Calculated properties

In$_2$Al$_2$PAsSb$_2$ (space group #42) by MS2 (remark: doubtful: it includes the strain energy of another functional's geometry) => alloy formation enthalpy from the I-42m parent compounds In$_4$PAsSb$_2$ and Al$_4$PAsSb$_2$ 10.65 meV per atom